According to r2SCAN meta-GGA, NiCe [Cmcm] has a longest Ce bond length in the first coordination shell of 3.108 Å.
At the HSE06 hybrid DFT level, AuCuK₂Cl₆ [I4/mmm] (biaxially strained by +1% in the (001) plane) shows a calculated band gap E_g of 1.27 eV.
At the DFT (PBEsol) level, K₂SiH₆ [Fm3̄m] shows a formation energy of -0.21 eV per atom.
At the DFT-LDA level, Ge2SnSSe2 [P-3m1] shows a calculated band gap E_g of 0.00 eV.
At the PET-OMat-S (machine-learned potential) level, NiFe₁₃ [Amm2] (biaxially strained by -1.5% in the (100) plane) shows a volume per atom of 10.1 Å³ per atom.
At the SCAN level, W₂Ta [Fd3̄m] shows an electronic DOS in a window of about ±0.2 eV centered on the Fermi energy of 0.861 states/eV per atom.
According to HISS, MgTiCl6 [R-3] has a calculated band gap E_g of 3.78 eV.
According to RPA@r²SCAN, PdAuAl2 [P-3m1] has a formation energy of -0.49 eV per atom.